Simulation summary

When an O atom (bonded to 2 In, 1 Ga and 1 Zn at 1.90 to 2.25 Å) in InGaZnO4 (amorphous) (melt-quench model no. 2, without defects) is calculated with r²SCAN with semicore states (remark: such values missed their lab check; a learned potential made the glass), the ¹⁷O QCC (C_Q) is -3.86 MHz.